crystal  symmetry  case  method  remark  result
ZnMnCrS4  Imma, No. 74  -  DFT (r2SCAN)  -  highest phonon frequency 386 cm-1; mean phonon frequency 225 cm-1; Debye temperature of the mean phonon frequency 433 K; widest phonon gap 0 cm-1; zero point energy 41.9 meV/atom; isochoric specific heat at 298 K 0.521 J/(g K)
zirconium(III) bromide (ZrBr3)  P6_3/mcm, No. 193  -  r²SCAN+rVV10  -  bulk modulus 14 GPa
BaSr2GaO4F  I4/mcm, No. 140  600 K  DFT (r2SCAN)  -  lattice thermal conductivity 1.6 W/(m K); isotopically pure lattice thermal conductivity 1.6 W/(m K); lattice thermal conductivity in 100 nm grains 1.4 W/(m K); lattice thermal diffusivity 0.61 mm²/s; isochoric heat capacity 2.62 MJ/(m³ K); heat capacity weighted anharmonic linewidth percent of frequency 5.8
Sr2MgTeO6  C2/m  holes  HSE06 + SOC  -  highest power factor over relaxation time (300 K) 27 ×10¹⁰ W/(m K² s); highest power factor over relaxation time (600 K) 52 ×10¹⁰ W/(m K² s); highest power factor over relaxation time (900 K) 61 ×10¹⁰ W/(m K² s)
nickel(II) chromate (NiCrO4)  Cmcm, No. 63  600 K  r²SCAN+U  -  lattice thermal conductivity within one 100 nm grain (a) 5.4 W/(m K); lattice thermal conductivity within one 100 nm grain (b) 3.9 W/(m K); lattice thermal conductivity within one 100 nm grain (c) 4.2 W/(m K)
oP10-chromium tetraboride  -  -  DFT (r2SCAN)  -  phonon energy below which half of the resistivity at 77 K lies 25 meV
SbS2  C2/m, No. 12  -  r²SCAN+rVV10  -  volume 23.9 Å³ per atom
BaSrBi2O6  P2_1, No. 4  n-type conduction  r²SCAN + SOC  The undoped crystal's own electrons and holes change the coefficient by 10 μV/K or more up to 10¹⁸ per cm³ at 600 K and up to 10¹⁹ at 900 K, and the second set's often at heavier doping and lower temperature too. Those values hang on the gap, and on giving electrons and holes the same relaxation time. r2SCAN usually makes a gap too narrow. HSE06 gives these bands a gap of 1.00 eV  Seebeck coefficient at 600 K (doping 1e+18 per cm³) -445 μV/K; Seebeck coefficient at 600 K (doping 1e+19 per cm³) -306 μV/K; Seebeck coefficient at 600 K (doping 1e+20 per cm³) -154 μV/K; Seebeck coefficient at 600 K (doping 1e+21 per cm³) -63 μV/K
AgGa5Te8  C2  -  HSE06 + SOC  -  undoped conductivity over relaxation time (third, 300 K) 1.2e-05 ×10¹⁸ per Ω m s; undoped conductivity over relaxation time (third, 600 K) 0.0095 ×10¹⁸ per Ω m s; undoped conductivity over relaxation time (third, 900 K) 0.12 ×10¹⁸ per Ω m s
CaCuScSeS2  Cmcm, No. 63  -  DFT (r2SCAN)  -  strongest infrared line 205 cm-1; strongest infrared line's intensity 1189 km/mol; total infrared intensity 2987 km/mol; highest polar longitudinal frequency 346 cm-1
BiTaO4  I41/a  electrons  HSE06 + SOC  -  highest power factor over relaxation time (300 K) 21 ×10¹⁰ W/(m K² s); highest power factor over relaxation time (600 K) 32 ×10¹⁰ W/(m K² s); highest power factor over relaxation time (900 K) 36 ×10¹⁰ W/(m K² s)
La4N2Se3  C2/c, No. 15  mobile holes (h⁺)  HSE06 + SOC  -  highest power factor over relaxation time (300 K) 16 ×10¹⁰ W/(m K² s); highest power factor over relaxation time (600 K) 22 ×10¹⁰ W/(m K² s); highest power factor over relaxation time (900 K) 26 ×10¹⁰ W/(m K² s)
La3AuSiS7  P63  -  DFT (r2SCAN)  -  static permittivity 15.2
Mg2Al2Te2S3  P-3m1, No. 164  -  r²SCAN+rVV10  without LO-TO splitting  top optical phonon 570 cm⁻¹
aluminium tetraoxycarbide (Al4CO4)  Cmc2_1, No. 36  -  DFT (r2SCAN)  -  largest shear thickness coupling k2 2.1 %; largest clamped film e31f 0.46 C/m²; largest harvesting figure 3.9 GPa
silver(I) selenate (Ag2SeO4)  Fddd, No. 70  n-type conduction  r²SCAN + SOC  The undoped crystal's own electrons and holes change the coefficient by 10 μV/K or more up to 10¹⁸ per cm³ at 900 K, and the second set's often at heavier doping and lower temperature too. Those values hang on the gap, and on giving electrons and holes the same relaxation time. r2SCAN usually makes a gap too narrow. HSE06 gives these bands a gap of 2.16 eV  Seebeck coefficient at 300 K (doping 1e+18 per cm³) -364 μV/K; Seebeck coefficient at 300 K (doping 1e+19 per cm³) -178 μV/K; Seebeck coefficient at 300 K (doping 1e+20 per cm³) -52 μV/K
Y3In3ZrSe8  R-3m, No. 166  n-type conduction  r²SCAN + SOC  The undoped crystal's own electrons and holes change the coefficient by 10 μV/K or more up to 10¹⁸ per cm³ at 300 K, up to 10¹⁹ at 600 K and up to 10²⁰ at 900 K, and the second set's often at heavier doping and lower temperature too. Those values, of which some even have their sign reversed, hang on the gap, and on giving electrons and holes the same relaxation time. r2SCAN usually makes a gap too narrow. HSE06 gives these bands a gap of 0.48 eV  highest power factor over relaxation time (300 K) 6.6 ×10¹⁰ W/(m K² s); highest power factor over relaxation time (600 K) 14 ×10¹⁰ W/(m K² s); highest power factor over relaxation time (900 K) 26 ×10¹⁰ W/(m K² s)
SrNb2O4  Pbcm, No. 57  mobile holes (h⁺)  HSE06 + SOC  -  highest power factor over relaxation time (300 K) 3.3 ×10¹⁰ W/(m K² s); highest power factor over relaxation time (600 K) 8.7 ×10¹⁰ W/(m K² s); highest power factor over relaxation time (900 K) 15 ×10¹⁰ W/(m K² s)
InGaTeO6  P-31c, No. 163  600 K  DFT (r2SCAN)  -  lattice thermal conductivity (a) 6.6 W/(m K); lattice thermal conductivity (b) 6.6 W/(m K); lattice thermal conductivity (c) 6.1 W/(m K)
Zn2GeTe4  I-42m, No. 121  -  r²SCAN+rVV10 and r²SCAN  -  largest shear thickness coupling k2 0.1 %; largest clamped film e31f 0.05 C/m²; largest harvesting figure 0.03 GPa
thortveitite-type indium digermanate  -  -  DFT (r2SCAN)  -  highest mode slope 5.4 cm-1/GPa; highest mode Gruneisen parameter 0.78; least Gruneisen parameter of modes from 50 cm-1 -1.25; bulk modulus 147 GPa
Bi2NiZrO6  P2_1/c, No. 14  -  r²SCAN+U  -  rms displacement at 298 K (Zr, a) 0.076 Å; rms displacement at 298 K (Zr, b) 0.076 Å; rms displacement at 298 K (Zr, c) 0.069 Å; rms displacement at 298 K (O, a) 0.090 Å; rms displacement at 298 K (O, b) 0.094 Å; rms displacement at 298 K (O, c) 0.095 Å
ordered Hf0.875Ti0.125O2  P-1, No. 2  -  DFT (r2SCAN)  -  nearest neighbours (Ti–O) 1.88 Å; nearest neighbours (Hf–O) 2.01 Å
BaTaO2N  P4/mmm  -  HSE06 + SOC  -  undoped Seebeck coefficient (a, 900 K) -486 μV/K; undoped Seebeck coefficient (c, 900 K) 158 μV/K